{"compound": "amorphous MgSiO3 gate dielectric on MoS2 monolayer", "method": "r2SCAN with hybrid band edges", "remark": "a learned potential made the glass; this method failed its lab check", "conduction band offset (MgSiO3 minus MoS2) [eV]": 2.913, "valence band offset (barrier for holes from MoS2 into MgSiO3) [eV]": 2.859}
{"compound": "Ag(001)–LaOCl(001) (matlockite structure) interface", "method": "r2SCAN+rVV10 with HSE06 band edges", "ΦBn [eV]": 1.44}
{"compound": "Mo(110)–Li3PO4(110) (lithiophosphate structure) interface", "method": "r2SCAN+rVV10 with HSE06 band edges", "ΦBn [eV]": 4.16}
{"compound": "AgMg(110)–Si2N2O(110) (sinoite structure) interface", "method": "r2SCAN+rVV10 with HSE06 band edges", "ΦBn [eV]": 2.96}